Calculated properties

Crystal & System & Method & Work function [eV] \\
\hline
TaRh2Al & (110)-oriented film, about 10 Å thick & N12 & 4.37 \\